When tetragonal Zn$_{2}$InSb$_{2}$ in I4/mmm, #139 (-1.2% (110) biaxial strain) is calculated with vdW-DF-cx, the mean atomic volume is 24 Å³/atom.

When hexagonal ordered Si$_{0.5}$Sn$_{0.5}$ in P6$_{3}$mc, #186 is calculated with WC (remark: doubtful: it includes the strain energy of another functional's geometry), the total-energy difference E − E_P3m1 is 0.75 meV atom⁻¹.

We ran hybrid DFT (HSE06) on rhombohedral Ca$_{2}$AuO$_{2}$Cl in R-3m, #166 (-2% (0001) biaxial strain) and found that its electron effective mass m* is 0.51 m_e.

We ran DFT-LDA on monoclinic Ti$_{5}$Co$_{2}$ in C2/c, #15 (remark: doubtful: the average over energy may be far from the value at the Fermi level itself, and can even change the other way) and found that its D(E) averaged from about 0.4 eV below to about 0.4 eV above E$_{F}$ is 1.093 states/eV per atom.

When monoclinic C$_{5}$H$_{3}$BrOS in P2$_{1}$/c, #14 is calculated with r2SCAN+rVV10, the calculated minimum direct band gap is 2.986 eV.

We ran DFT-LDA on trigonal Ga$_{3}$Al$_{5}$N$_{7}$As in P3m1, #156 (remark: doubtful: it includes the strain energy of another functional's geometry) and found that its E$_{f}$ is -1.0 eV per atom.

When hexagonal Zr$_{2}$Sn in P6$_{3}$/mmc, #194 is calculated with DFT (r2SCAN), the mean atomic volume is 22 Å³/atom.

When monoclinic ordered GaTe$_{0.625}$Se$_{0.375}$ in Pm, #6 (ordered Pm structure with 47% unlike-atom pairs) is calculated with HSE06+D3, the total energy minus that of the Pm configuration in which 36% of pairs are unlike is -6.171 meV atom⁻¹.

When VSn3Se8 in P-3m1 is calculated with vdW-DF-cx, the D(E) averaged from about 0.4 eV below to about 0.4 eV above E$_{F}$ is 0.324 states/eV per atom, the spin polarisation of the electronic states near the Fermi level is 64.60 % and the maximum spin magnetic moment on a single atom is 1.654 Bohr magnetons.

When Hf4MoGa in P4/mcc is calculated with SevenNet-0 (machine-learned potential), the mean atomic volume is 21 Å³/atom.

We ran SevenNet-l3i5 (machine-learned potential) on tetragonal MnCu$_{14}$Ge in P4/mmm, #123 and found that its lowest optical-branch frequency at the BZ center (negative for an imaginary mode) is 82.47 1/cm.

We ran PBEsol+DMFT on orthorhombic YCrFeCoC in Pmmm, #47 (ε$_{biax}$ = -4.5% in the (001) plane, all other strains zero) and found that its maximum dynamically screened moment of a d shell in the paramagnetic state is 1.126 Bohr magnetons, its maximum equal-time d-shell moment is 2.200 Bohr magnetons and its ratio of the quasiparticle effective mass to the band mass is 2.038.

When Gd$_{3}$Al$_{5}$O$_{12}$ garnet is calculated with DFT (PBEsol), the E$_{f}$ is -3.3 eV per atom.

When tetragonal strontium thioaluminate in I422, #97 is calculated with DFT (PBEsol) (remark: doubtful), the orientationally averaged effective hole mass (harmonic average) is 1.334 m_e.

We ran DFT (PBEsol) on Ge5Si3 in P-4m2 and found that its single-crystal elastic constant C33 is 130.2 GPa, its single-crystal elastic constant C44 is 65.12 GPa, its ν$_{H}$ is 0.223, its empirically estimated Vickers hardness is 8.100 GPa, its longitudinal sound velocity v$_{l}$ (polycrystalline) is 5.942 km/s and its transverse acoustic velocity v$_{T}$ in polycrystalline form is 3.549 km/s.

When hexagonal La$_{2}$PdNiSb$_{2}$ in P-6m2, #187 is calculated with PET-OMat-S (machine-learned potential), the E$_{f}$ is -1.0 eV per atom.

We ran DFT (r2SCAN) on monoclinic Rb$_{2}$PbHfSe$_{4}$ in P2/m, #10 (constrained to the K$_{2}$PbHfSe$_{4}$ lattice) and found that its Hill shear modulus is 26.78 GPa, its Young's modulus (Voigt–Reuss–Hill average) is 67.98 GPa, its ν$_{H}$ is 0.269, its longitudinal sound velocity v$_{l}$ (polycrystalline) is 3.677 km/s and its transverse acoustic velocity v$_{T}$ in polycrystalline form is 2.066 km/s.

When Co3CuAl4 in P2/m (+3.6% uniaxial strain along [001], other dimensions held) is calculated with DFT-LDA, the D(E) averaged from about 0.2 eV below to about 0.2 eV above E$_{F}$ is 0.533 states/eV per atom.

We ran HSE12 on a two-dimensional crystal of ordered SnSe$_{0.5}$Te$_{0.5}$ (+1.2% in-plane biaxial strain) and found that its electron affinity is 3.4 eV.

When trigonal KNaPH in P3m1, #156 (uniaxially strained by +1.5% along [11-20]) is calculated with AM05, the orientationally averaged effective hole mass (harmonic average) is 1.026 m_e, the strain energy E$_{s}$ is 0.583 meV atom⁻¹ and the longitudinal stress in uniaxial tension (+) or compression (−) is 0.537 GPa.

We ran SevenNet-l3i5 (machine-learned potential) on Pt3Cu5 in Cmmm (remark: without LO-TO splitting) and found that its top zone-centre optical mode is 224 1/cm.

When orthorhombic Fe$_{14}$AlSn in Cmmm, #65 (-2% (010) biaxial strain) is calculated with DFT (PBEsol), the D(E) averaged from about 0.4 eV below to about 0.4 eV above E$_{F}$ is 0.979 states/eV per atom, the spin polarisation of the electronic states near the Fermi level is 3.72 %, the maximum spin magnetic moment on a single atom is 2.280 Bohr magnetons, the strain energy E$_{s}$ is 10.39 meV atom⁻¹ and the mean biaxial stress (tension positive) is -7.241 GPa.

When orthorhombic diphosphorus trisulfide in Pnma, #62 is calculated with PET-OMAD-S+D3(BJ) (machine-learned potential), the mean atomic volume is 18 Å³/atom.

When orthorhombic CH$_{4}$N$_{2}$O in Pnma, #62 is calculated with HSE06+D3, the calculated band gap E$_{g}$ is 6.9 eV.

When hexagonal U$_{2}$NiCdSn$_{2}$ in P-6m2, #187 is calculated with PET-OMat-S (machine-learned potential), the lowest optical-branch frequency at the BZ center (negative for an imaginary mode) is 56.08 1/cm.

We ran vdW-DF-cx on tetragonal CaSnS$_{2}$ in P4/nmm, #129 (relaxed from the Pmn2_1 phase) and found that its calculated band gap E$_{g}$ is 0.6 eV.

When CsScZnF6 in P312 is calculated with DFT (PBEsol), the calculated minimum direct band gap is 5.532 eV.

We ran DFT (PBEsol) on HfCuSi in Pnma and found that its reflectivity at 589 nm is 50.11 %, its 589 nm refractive index is 3.641, its optical extinction coefficient at a wavelength of 589 nm is 2.767, its 193 nm refractive index is 1.840 and its optical extinction coefficient at a wavelength of 193 nm is 2.494.

When orthorhombic HgPb$_{3}$Se$_{2}$Te$_{2}$ in Cmmm, #65 (ε$_{biax}$ = +2.4% in the (010) plane, all other strains zero) is calculated with GFN1-xTB (tight binding), the strain energy E$_{s}$ is 22.98 meV atom⁻¹ and the mean biaxial stress (tension positive) is 5.245 GPa.

We ran DFT (r2SCAN) on rhombohedral BaCu$_{4}$As$_{2}$ in R-3m, #166 (+0.8% (0001) biaxial strain) and found that its out-of-plane strain ε$_{⊥}$ for the (0001) orientation is -0.477 %.

When monoclinic Au$_{2}$Zn$_{2}$F$_{7}$ in C2/m, #12 is calculated with DFT-LDA (remark: doubtful: the average over energy may be far from the value at the Fermi level itself, and can even change the other way), the D(E) averaged from about 0.4 eV below to about 0.4 eV above E$_{F}$ is 0.263 states/eV per atom.

We ran DFT (r2SCAN) on rhombohedral InGaMgO$_{4}$ in R3m, #160 (+1.6% (0001) biaxial strain) and found that its lattice parameter along the a axis is 3.396 Å, its lattice constant c is 24.92 Å, its density ρ is 5.460 g/cm3, its mean distance to the closest neighbouring atom is 1.988 Å, its minimum first-shell distance around O is 1.913 Å and its longest center-to-vertex distance in the O coordination polyhedron is 2.202 Å.